Crystal; Space group; System; Theory; Remark; Result
lanthanum scandium nickel sulfide (LaScNiS3); P21/m, no. 11; P dopant on a S site (4-fold site), 1-in-12 replacement; DFT-r2SCAN; doubtful: the moment doesn't fit the electron count, so bands are partly filled on this k-mesh; "total spin magnetic moment of the cell 0.681 μ_B; largest local magnetic moment (spin contribution) 0.202 μ_B"
intermetallic CaZn2GaAl; I-4m2, no. 119; In dopant on a Zn site, 1-in-10 replacement; BEEF-vdW; doubtful: it includes the strain energy of another functional's geometry; substitutional energy 0.4 eV
manganese platinum selenide (MnPt2Se6); -; neutral Se on the Pt site in a sheet, 27-site supercell; r²SCAN+rVV10; -; E_vac − E_VBM 5.7 eV
Br1 Cl6 Cs2 Cu1; I4/mmm, no. 139; (1 0 0)-oriented surface, 3.7 Å thick film; DFT (LDA); -; E_vac − E_VBM 6.1 eV
lanthanum aluminum germanide (LaAl2Ge2); P-3m1, no. 164; Cd dopant on an Al site, 1-in-12 replacement; PET-MAD-S 1.6 (machine-learned potential); -; substitutional energy 0.1 eV
intermetallic CrIr3; Pm-3m, no. 221; Au dopant on an Ir site, 1-in-24 replacement; BEEF-vdW; doubtful; total spin magnetic moment of the cell 10.93 μ_B
Zn2Ge2SbAs3; C2; -; DFT-PBEsol; -; heat of formation -0.1 eV atom⁻¹
Cd1 Cl1 I1; -; Br dopant on a Cl site in a sheet, 1-in-12 replacement; DFT-HSE06; -; "calculated largest eigenvalue gap in the neighborhood of the Fermi level 3.900 eV; calculated energy gap between occupied and unoccupied states 3.900 eV"
La1 Po1; Fm-3m, no. 225; -; rev-vdW-DF2; -; calculated electronic band gap 0.0 eV
CuC3NH4I; P-1, no. 2; 2D form, 1-layer slab; PBEsol+D3; -; calculated electronic band gap 0.8 eV
As2 B1 Ga1; P3m1, no. 156; neutral Ga vacancy (site 1 of 3), 48-site supercell; DFT-r2SCAN; -; calculated energy gap between occupied and unoccupied states 0.000 eV
intermetallic Rh3Pt; P63/mmc, no. 194; neutral Rh on the Pt site, 24-atom supercell, Pt-rich conditions; r²SCAN+SOC; doubtful: it includes the strain energy of another functional's geometry; E_f 0.0 eV
niobium nickel arsenide (NbNiAs); Pnma, no. 62; (1 0 0)-oriented surface, 9.4 Å thick film; DFT-r2SCAN; -; γ_surf 2.3 J/m²
intermetallic MnWPtNi; Pmmm, no. 47; -; DFT-PBEsol; -; "near-Fermi-level density of states (DOS, window half-width ≈ 0.4 eV) 0.822 states/eV per atom; spin polarization ratio near the Fermi energy -19.34 %; largest local magnetic moment (spin contribution) 1.618 μ_B; atomic orbital magnetic moment (most magnetic element) 0.046 μ_B"
Ca2CdAs2; Cmc21; (010) surface, 16.2 Å film; DFT-HSE06; -; γ_surf 0.8 J/m²
IrRh2Zn; I-4m2; (100) surface, 5.7 Å film; DFT-PBEsol; -; E_vac − E_F 5.1 eV